CsLaNb2O7 (P4/mmm) by r²SCAN => calculated smallest direct gap 2.316 eV
CdBe3Te4 (P-43m) by SevenNet-l3i5 (machine-learned potential) => energy of formation -0.36 eV/atom
SrZrFe4 (F-43m), spins ferromagnetic by GGA-PBE => volume 16.1 Å³/atom
Ta₂CN (No. 187), +2.4% uniaxial strain along [0001] by GGA-PBE => lowest optical phonon at the zone centre (negative if imaginary) 121.1 cm⁻¹
Ti4PdPt3Si4 (P-43m) by GGA-PBEsol => volume 16.5 Å³/atom
InGaAlSb₃ (No. 8), Cm order with 57% unlike pairs by PBE+D3(BJ) (remark: doubtful: it includes the strain energy of another functional's geometry) => energy relative to the Cm order with 71% unlike pairs 5.855 meV/atom
barium zinc fluoride (BaZnF₄) (No. 166) by SevenNet-0 (machine-learned potential) => energy of formation -2.89 eV/atom
PbSiCSn (No. 160), on the lattice of GeSiCSn by GGA-PBE => density of states within about 0.2 eV of the Fermi level 0.288 states/eV per atom